r2SCAN gives the InVNbC(0001) surface (P63mc, hexagonal) a surface energy per unit area of 1.84 J/m^2.
r2SCAN predicts that the Ti3C2P(10-11) surface (P63/mmc, hexagonal) has a surface energy per unit area of 2.13 J/m^2.
r2SCAN gives the ScCuSrTe3(130) surface (Cmcm, orthorhombic) a surface energy per unit area of 0.38 J/m^2.
r2SCAN gives the (312) surface of Ag2InAlSe4 (I-4) (remark: perhaps lowered by a distortion) a surface energy per unit area of 0.48 J/m^2.
r2SCAN predicts that the (101) surface of defect chalcopyrite ZnGa2Se4 (I-4) has a surface energy per unit area of 0.48 J/m^2.
r2SCAN predicts that the CdMg3S4(120) surface (Pmn21, orthorhombic) has a surface energy per unit area of 0.58 J/m^2.
r²SCAN+rVV10 predicts that the Sn2LiTe3(0001) surface (P-3m1, trigonal) has a surface energy per unit area of 0.39 J/m^2.
r2SCAN predicts that the (001) surface of Ga2BiP (I-42d) has a surface energy per unit area of 0.73 J/m^2.